Calculated properties

rev-vdW-DF2 gives the band of the bend of OH bonded to Hf and Zr (mixed with the Hf-O stretch of OH bonded to Hf and Zr; the lower in wavenumber of 2 such; one mode per cell) at the reacting site after the step Hf-O-H* + ZrCl4 → Hf-O-ZrCl3* + HCl (earlier: HfCl4 binds at O-H and loses Cl as HCl, then H2O replaces the grafted group's Cl with OH, releasing HCl (three times)) on α-cristobalite SiO2(101) surface with 4.9 single silanol groups per nm² (1.6 nm² cell) (remark: not checked against measurements; the product may have lower forms) an out-of-plane IR intensity per cell of 89 km/mol.
RPBE//rev-vdW-DF2 gives the reaction NbH3Cp2(g) + 4/3 Si3H8(g) → NbSi2(s) + 2 cyclo[CH(SiH3)CHCHCHCH](g) + 23/6 H2(g) (remark: this method missed its lab check, putting depositions too far uphill) a reaction energy (electronic) of -0.74 eV, a Gibbs free energy of reaction at 200 °C and 1 bar partial pressure of each gas of -2.77 eV, a Gibbs free energy of reaction at 300 °C and 1 bar partial pressure of each gas of -3.15 eV and a Gibbs free energy of reaction at 400 °C and 1 bar partial pressure of each gas of -3.54 eV.
RPBE//rev-vdW-DF2 gives hfac adsorbed on Cu(111) (hfac: hexafluoroacetylacetonate) (remark: the same calculation in rev-vdW-DF2 missed its lab check) a formation energy relative to H2O(g), CH4(g), HF(g) and H2(g) of 12.14 eV.
ωB97X-D3(BJ) gives the pre-reaction complex of the gas-phase ligand exchange MoCl5 + AlH(CH3)2 → MoHCl4 + Al(CH3)2Cl (doublet) a molar entropy at 298 K and 1 bar referenced to the isolated reactants of -172.6 J/(mol K), an overall charge on the first reactant's atoms by Hirshfeld (stockholder) partitioning of 0.28 e and an integrated spin density on the atoms of reactant 1 of 1.00.